With RS-DDH, we obtain for CsGaSe2 (C2/c) a calculated band gap of 4.20 eV.

With DFT-HSE06, we obtain for tetragonal SnAgIn (P4/nmm) a calculated band gap of 0.00 eV.

Calculations on rhombohedral Sn₅Si₃C₂ (R3m) with HSE03 yield a calculated band gap of 0.00 eV.

Calculations on tetragonal SrZn₂GeP (I4mm) with DFT-HSE06 yield a calculated band gap of 0.00 eV.

Calculations on rhombohedral Hf₂TaC₂ (R3̄m) with optB88-vdW yield a calculated band gap of 0.00 eV.

With DFT-HSE06, we obtain for Bi2Se3 (R-3c) a calculated band gap of 1.08 eV. In experiments on Bi2Se3 (tetradymite type, R-3m), the band gap is 0.28 eV.

Calculations on trigonal Si₃C (P3m1) (under 10 GPa) with DFT-PBEsol yield a calculated band gap of 0.00 eV.

With DFT-HSE06, we obtain for Sc3PTe2 (I4/mmm) (on the lattice of In3PTe2) a calculated band gap of 0.00 eV.